Sr5Si2N6 (P212121) | DD-r2SCANH with spin-orbit coupling | computed energy gap: 3.4 eV
TlMgLa (P-62m, No. 189) | DFT (r2SCAN) | net spin moment: 0.0 μB/atom
Sc2ZrN3 (I4/mmm), (001) surface | DFT (r2SCAN) | r²SCAN adsorption energy E_ads of molecularly adsorbed NH3: -0.64 eV
Bi4Te3Se3 (R3m, No. 160), Ru atom occupying a Bi lattice site (RuBi) | the study of a defect in HSE06 (in r2SCAN+rVV10's lattice) | donor ionisation energy E_C − E_D calculated with HSE06: 0.65 eV | HSE06 defect acceptor level above the VBM: 0.39 eV | min(E_T − E_V, E_C − E_T) for the deepest defect level in HSE06: 0.26 eV